Calculated properties

amorphous In-Zn oxide (In:Zn = 5:1), In atom (bonded to 6 O at 2.11 to 2.19 Å), defect-free, quenched sample 5 by HSE06 on r2SCAN geometries (remark: such values missed their lab check, which had only other elements; a learned potential made the glass) → quadrupole coupling C_Q of ¹¹⁵In 105 MHz
amorphous oxide with a metal composition of In:Ga:Zn = 3:1:1, In atom (bonded to 6 O; to 5 O without the defect; 2.61 Å from the defect) at interstitial H (charge +1; as a hydroxyl; nearest metals Ga at 2.4 Å, In at 2.6 Å, Ga at 2.6 Å, In at 2.9 Å and In at 2.9 Å) by HSE06 on r2SCAN geometries (remark: such values missed their lab check, which had only other elements; a learned potential made the glass) → quadrupole coupling C_Q of ¹¹⁵In 294 MHz
amorphous indium-gallium oxide (1:2 In:Ga), In atom (bonded to 5 O at 2.07 to 2.25 Å), non-defective cell, melt-quench realization 7 by r²SCAN (remark: such values missed their lab check, which had only other elements; a learned potential made the glass) → quadrupole coupling C_Q of ¹¹⁵In -132 MHz, field-gradient asymmetry η 0.49
amorphous indium-gallium oxide (2:1 In:Ga), In atom (with a share of the trapped electrons; neighbours O at 2.12, 2.25, 2.27 and 2.29 Å; nearest metal Ga at 2.75 Å; 1.97 Å from the defect) at an O vacancy holding one H (charge -1; as H on metal; the missing O was bonded to 2 In and 1 Ga; nearest metals Ga at 1.5 Å, In at 2.0 Å, In at 2.6 Å, In at 3.2 Å and Ga at 3.2 Å) by HSE06 on r2SCAN geometries (remark: such values missed their lab check, which had only other elements; a learned potential made the glass; it may ionize in a larger cell; metals trap two of the electrons, and in HSE06 such forms are almost never as stable as charge +1) → quadrupole coupling C_Q of ¹¹⁵In -138 MHz, field-gradient asymmetry η 0.37
amorphous oxide with a metal composition of In:Ga:Zn = 2:3:1, In atom (bonded to 5 O; 3.46 Å from the defect) at an O vacancy holding one H (charge +1; as H on metal; the missing O was bonded to 1 In and 2 Ga; nearest metals Ga at 1.6 Å, In at 2.5 Å, Ga at 2.8 Å, Ga at 2.8 Å and In at 3.2 Å) by LAK on r2SCAN geometries (remark: such values missed their lab check, which had only other elements; a learned potential made the glass; includes a lasting rearrangement of the glass) → quadrupole coupling C_Q of ¹¹⁵In -243 MHz
amorphous In-Ga-Zn oxide (In:Ga:Zn = 1:2:1), In atom (bonded to 5 O; 3.71 Å from the defect) at an O vacancy holding one H (charge +1; as H on metal; the missing O was bonded to 2 In and 1 Ga; nearest metals Ga at 1.9 Å, In at 2.3 Å, In at 2.3 Å, Zn at 3.0 Å and In at 3.7 Å) by LAK on r2SCAN geometries (remark: such values missed their lab check, which had only other elements; a learned potential made the glass) → quadrupole coupling C_Q of ¹¹⁵In -178 MHz
amorphous In-Ga oxide (In:Ga = 3:1), In atom (bonded to 6 O; 3.39 Å from the defect) at an O vacancy holding two H (charge 0; as two H on metals; the missing O was bonded to 3 In and 1 Ga; nearest metals In at 2.1 Å, Ga at 2.2 Å, In at 2.3 Å, In at 2.4 Å and In at 3.3 Å) by r²SCAN (remark: such values missed their lab check, which had only other elements; a learned potential made the glass) → quadrupole coupling C_Q of ¹¹⁵In 117 MHz, field-gradient asymmetry η 0.71
amorphous oxide with a metal composition of In:Ga:Zn = 2:1:3, In atom (bonded to 5 O; to 6 O without the defect; 2.34 Å from the defect) at an O vacancy (charge 0; the missing O was bonded to 3 In and 1 Zn; nearest metals Zn at 1.9 Å, In at 1.9 Å, In at 2.1 Å, In at 2.3 Å and Ga at 3.3 Å) by HSE06 on r2SCAN geometries (remark: such values missed their lab check, which had only other elements; a learned potential made the glass; the sign means little, as η is near 1) → quadrupole coupling C_Q of ¹¹⁵In -128 MHz
amorphous In2O3, In atom (bonded to 6 O at 2.09 to 2.43 Å), defect-free, quenched sample 5 by r²SCAN (remark: such values missed their lab check, which had only other elements; a learned potential made the glass) → quadrupole coupling C_Q of ¹¹⁵In -208 MHz, field-gradient asymmetry η 0.42
amorphous indium-zinc oxide (1:2 In:Zn), In atom (bonded to 6 O at 2.08 to 2.59 Å), non-defective cell, melt-quench realization 4 by HSE06 on r2SCAN geometries (remark: such values missed their lab check, which had only other elements; a learned potential made the glass) → quadrupole coupling C_Q of ¹¹⁵In -310 MHz
amorphous oxide with a metal composition of In:Ga:Zn = 3:2:1, In atom (bonded to 5 O; to 6 O without the defect; 2.97 Å from the defect) at an O vacancy with two H 2.1 and 4.1 Å away (charge +2; as one H on metal and a hydroxyl; the missing O was bonded to 1 In and 2 Ga; the metals nearest to the vacant site are Ga at 2.4 Å, In at 2.5 Å, Ga at 2.6 Å, In at 3.2 Å and In at 3.3 Å) by r²SCAN (remark: such values missed their lab check, which had only other elements; a learned potential made the glass) → quadrupole coupling C_Q of ¹¹⁵In 181 MHz, field-gradient asymmetry η 0.45
amorphous indium-zinc oxide (1:3 In:Zn), In atom (bonded to 5 O; 3.21 Å from the defect) at an O vacancy with one H 2.4 Å away (charge -1; as H on metal; the missing O was bonded to 1 In and 3 Zn; the metals nearest to the vacant site are In at 1.7 Å, Zn at 1.8 Å, Zn at 2.0 Å, Zn at 2.3 Å and In at 3.3 Å) by LAK on r2SCAN geometries (remark: such values missed their lab check, which had only other elements; a learned potential made the glass; it may ionize in a larger cell; metals trap two of the electrons, and in HSE06 such forms are almost never as stable as charge +1) → quadrupole coupling C_Q of ¹¹⁵In 105 MHz